With rev-vdW-DF2//r2SCAN+rVV10, we obtain for the etch step (*Ge)2GeF2 + Cl(g) → (*Ge)GeClF2 + *Ge• (Cl• breaking the Ge-Ge back bond; once the site has reacted with 1 F2) on (2×1) Ge(100) with F on every dimer atom, one each (surface unit cell of 1.28 nm²) (remark: not checked against measurements; its electronic state is in doubt; without the halogen atom's spin-orbit coupling) a reaction energy from the separated reactants to the product of -1.95 eV. Calculations on Ti at the CSL interface of Cu(111) with two graphene layers (lowest-energy site, 1 solute per 0.66 nm² of interface area, 12:13 surface unit-cell matching, 16.1° relative rotation, graphene strains -1.5% and -1.5%) with r2SCAN+rVV10 (remark: an idealized interface, with no sites tried inside the graphene) yield a r<sub>min</sub>(Ti–C) measured from the solute of 2.54 Å, a r<sub>min</sub>(Ti–Cu) measured from the solute of 2.66 Å, a Bader charge of the titanium solute of 1.33 e, an atomic magnetic moment of the Ti solute, Hirshfeld partitioning of 0.93 μ_B and a Ti solute Voronoi volume of 14.1 Å3.